Calculated properties

With r2SCAN meta-GGA, we obtain for the (101) face of CoIr3 (I4/mmm) (terminated by a half layer of Co, with Ir beneath) a work function of 4.8 eV.